DFT results

| Formula | Symmetry | Case | Functional | Remark | Result |
|---|---|---|---|---|---|
| Cu2Ag2Al | I4/mmm | - | PET-MAD-S 1.6 (machine-learned potential) | - | elastic tensor component C44 75.02 GPa; Hill-averaged Poisson ratio 0.332; longitudinal acoustic velocity (polycrystalline average) 4.349 km s⁻¹; speed of sound (shear waves, polycrystal) 2.184 km s⁻¹; θ_D^el 299.8 K |
| BiAuTe₂ | R-3m | - | DFT (PBEsol) | without LO-TO splitting | highest Γ-point phonon frequency 123 cm-1 |
| Zn₃MgNa₂Rb₂P₄ | Fmm2 | - | DFT (r2SCAN) | - | ΔE_f -0.56 eV per atom |
| MgCaSbH | P4/nmm | on the lattice of CaMgBiH | DFT (PBEsol) | - | lowest optical-branch frequency at the BZ center (negative for an imaginary mode) 82.32 cm-1 |